Calculated properties

We ran HSE06 on r²SCAN geometries on an H atom (of a hydroxyl; nearest O at 1.007 and 1.60 Å; its O has Zn at 1.98 Å (which has 4 O), Zn at 2.00 Å (4 O), In at 2.20 Å (5 O)) at interstitial H (charge +1; as a hydroxyl; nearest metals Zn at 2.4 Å, Zn at 2.4 Å, In at 2.6 Å, Ga at 2.7 Å and In at 2.9 Å) in amorphous In-Ga-Zn oxide (In:Ga:Zn = 5:1:6) (remark: such values missed their lab check, which had only other elements; a learned potential made the glass) and found that its ²H NMR quadrupolar coupling parameter C_Q is 0.175 MHz and its quadrupolar asymmetry is 0.05.